Formula; Symmetry; Method; Result
CuIn5S8; F-43m; HSE06, on the structure from r²SCAN+rVV10, of the electrons alone, at long wavelengths; "HSE06 birefringence 0.000; HSE06 refractive index 2.593"
LuZnGaO4; P2/m; r²SCANh; average volume per atom 11.9 Å3/atom